DFT results

Crystal & System & Theory & Remark & E$_{rem}$, lowest value among the sites found, any ligands sourced from the surface [eV] \\
\hline
H-capped Si(100)-(2×1) dimer surface, one H per dimer atom, after I substitution of 3.4 H per square nanometre & removal of one surface atom as SiI(g), 1.18 nm² cell & r²SCAN+rVV10 & not checked against measurements; an upper bound & 6.44 \\
Si$_{0.5}$Ge$_{0.5}$(100)-(2×1), one H per dimer atom, with 6.5 H per nm² then replaced by I & removal of one surface atom as SiI4(g), 1.23 nm² cell & rev-vdW-DF2//r²SCAN+rVV10 & not checked against measurements; an upper bound; one random arrangement of the alloy & 3.59 \\
Al(111) + 10.9 Br/nm² (adsorbed on the bare surface) & removal of one surface atom as AlBr(g), 0.83 nm² cell & RPBE//r²SCAN+rVV10 & not checked against measurements; a rebuilt layer, which a real surface needn't reach; an upper bound & 1.28 \\
initially bare Cu(111), after adsorbing 1.5 O per nm² & removal of one surface atom as Cu(g), 0.66 nm² cell & r²SCAN+rVV10 & not checked against measurements; an upper bound & 5.35 \\